DFT results

## SiGeCl4 in Pmn21, No. 31, under biaxial strain of +2% in the (100) plane
DFT (LDA) results
volume: 26 Å³/atom

## SrPtZn in P4/nmm, No. 129
DFT-PBEsol results
remark: without LO-TO splitting
highest zone-center phonon: 175 cm-1

## IrNi2GaB in P4/mmm, No. 123
DFT (r2SCAN) results
density of states within about 0.2 eV of the Fermi level: 0.504 states/eV per atom

## Ag2GaBS4 in I-4, No. 82
DFT-PBEsol results
formation energy: -0.4 eV/atom

## Co4P4Se3S in R3
HLE16 results
remark: doubtful
electron effective mass: 4.50 m_e

## L12 Fe3Pt in Pm-3m, No. 221, under biaxial strain of -2.4% in the (110) plane
DFT-PBEsol results
lowest optical phonon at the zone centre (negative if imaginary): 148.4 cm⁻¹

## Hf3NbCN3 in Pmmm, No. 47
PBEsol+DMFT results
largest lasting moment of a d shell in the paramagnet: 0.159 μB
largest instantaneous moment of a d shell: 1.620 μB
mass enhancement of the quasiparticles: 1.083

## InAlO2 in Cm, No. 8
rVV10 results
hole mass (harmonic mean over directions): 0.459 m_e

## BaMgZn in P4/nmm
r2SCAN+rVV10 results
formation energy: -0.1 eV/atom

## K2NbF4 in I4/mmm
PET-MAD-S 1.6 (machine-learned potential) results
remark: without LO-TO splitting
highest zone-center phonon: 545 cm-1

## GeSi7 in R3m, No. 160, fixed SnSi7 cell
DFT-PBEsol results
calculated band gap: 0.5 eV

## Ba3In2O6 in I4/mmm, -2% biaxial strain in the (110) plane
DFT (r2SCAN) results
static dielectric constant: 21